| compound | symmetry | system | method | result |
|---|---|---|---|---|
| TiSi | #65 | -1% uniaxial strain parallel to [001] | DFT (PBEsol) | longest Ti bond length in the first coordination shell 2.797 Å; avg. transverse strain εT 0.410 % |
| ordered Zr0.4Ti0.6N | #12 | ε_biax = +0.75% in the (001) plane | DFT (PBE) | longest Ti bond length in the first coordination shell 2.248 Å; εzz (z normal to the (001) plane) -0.447 % |
| Hf3Zr2TiN6 | Cm | +1% uniaxial strain along [100] | DFT (PBE) | longest Ti bond length in the first coordination shell 2.322 Å; avg. transverse strain εT -0.194 % |
| TiReS2Se2 | #6 | ε_biax = +2% in the (001) plane | PBE+D3(BJ) | longest Ti bond length in the first coordination shell 2.562 Å; εzz (z normal to the (001) plane) -1.492 % |
| ordered Hf0.25Ti0.75O2 | #10 | ε_biax = -2.4% in the (001) plane | DFT (PBE) | longest Ti bond length in the first coordination shell 1.996 Å; εzz (z normal to the (001) plane) 2.868 % |
| TiCoPtAl | #47 | - | DFT (PBE) | longest Ti bond length in the first coordination shell 2.896 Å |
| TiGeSi | C2/c | -1% uniaxial strain along [001] | DFT (PBE) | longest Ti bond length in the first coordination shell 2.878 Å; avg. transverse strain εT 0.233 % |
| ordered Zr1.5Ti0.5O3Se | #6 | pressure: 6 GPa | r2SCAN meta-GGA | longest Ti bond length in the first coordination shell 2.081 Å; ΔV/V0 -5.532 % |